LiScRhAs (No. 216) was studied in mTASK, where its hole mass (harmonic mean over directions) equals 0.223 m_e.